Computed values

crystal; symmetry; method; bulk modulus [GPa]
SnSi₇C₈; #156; SevenNet-0 (machine-learned potential); 192
Li₂ZrWO₆; #146; PET-MAD-S 1.6 (machine-learned potential); 118